DFT results

## Pb3Hf2O7 (No. 139)
r2SCAN results
formation energy: -2.42 eV per atom

## TiZrCrRu (P4mm)
rev-vdW-DF2 results
remark: doubtful: it includes the strain energy of another functional's geometry
formation energy: -0.24 eV per atom

## CaAl4 (No. 139)
PET-MAD-S 1.6 (machine-learned potential) results
formation energy: -0.21 eV per atom

## LiCa2AsO (No. 123)
HSE06 results
formation energy: -1.88 eV per atom

## AgGaSe2O8 (No. 12)
LDA results
formation energy: -1.07 eV per atom

## ZrTi2C (Cmmm)
LDA results
formation energy: -0.45 eV per atom

## In2GeS (No. 166)
RPA@r2SCAN results
formation energy: -0.18 eV per atom

## TaPtAl (No. 216)
r2SCAN results
formation energy: -0.79 eV per atom